{"formula": "SiO2(101) surface (α-cristobalite) bearing 4.9 OH/nm² as single silanols", "case": "reaction OH* + MeSO3H → O3SMe* + H2O (surface group's replacement), 1.63 nm² surface cell", "xc": "rev-vdW-DF2//r2SCAN+rVV10", "remark": "not checked against measurements", "activation barrier (from the adsorbed state) [eV]": 0.97, "transition-state energy (relative to the separated reactants) [eV]": 0.04, "reverse barrier (from the adsorbed products) [eV]": 0.77}
{"formula": "Si(100)-(2×1), with one H on each dimer atom", "case": "reaction Si-H* + SiMe3(NMe2) → Si-NMe2* + SiHMe3 (ligand's swap with surface hydrogen), 1.18 nm² cell", "xc": "ωB97M-V//r2SCAN+rVV10", "remark": "not checked against measurements", "activation barrier (from the adsorbed state) [eV]": 1.55, "transition-state energy (relative to the separated reactants) [eV]": 1.03, "reverse barrier (from the adsorbed products) [eV]": 1.44, "overall barrier (largest rise from any state to a later one, desorption included) [eV]": 1.55}
{"formula": "Si0.5Ge0.5(100)-(2×1) surface, each dimer atom capped by one Cl", "case": "etch step (*Ge)(*Si)SiCl2 → the surface without it + SiCl2(g) (SiCl2 leaving; once the site has reacted with 1 Cl2), 1.22 nm² surface cell", "xc": "HSE06-D3(BJ)//r2SCAN+rVV10", "remark": "r2SCAN+rVV10 missed its lab check on barriers; a lower path may exist; includes the strain of a crowded layer; no saddle was found; one random arrangement of the alloy", "activation barrier [eV]": 2.13, "overall barrier (largest rise from any state to a later one, desorption included) [eV]": 2.13}